Calculated properties

When the (110) surface of BaZrO3 (Pm-3m) (cubic perovskite structure, 17.8 Å slab, with a stepped cut in a cell of 5.95 × 8.41 Å) is calculated with DFT-r2SCAN (remark: may be a surface state), the depth of the highest filled level below the vacuum level is 6.19 eV.
When the (001) face of SiO2 (P41212) (α-cristobalite structure, 20.7 Å slab, relaxed in the 1×1 cell, cut between atomic planes 0.79 Å apart, with O outermost on both sides) is calculated with DFT-r2SCAN (remark: may depend on the slab's thickness; the slab may have begun to change phase, so it may depend on the thickness; may be a surface state), the depth of the highest filled level below the vacuum level is 8.33 eV.
We ran DFT-r2SCAN on (10-10) cleavage with Cd replacing Al atoms at the fracture plane in AlN (P63mc) (wurtzite structure, 1.62 Cd per nm² or 1 per 4 primitive cells of the plane, neutral cell, cut between atomic planes 1.79 Å apart, with Al and N outermost on both sides, with Cd on the relaxed surface after cleaving) (remark: may depend on the slab's thickness; may be a surface state) and found that its depth of the highest filled level below the vacuum level (of the face with Cd) is 5.25 eV.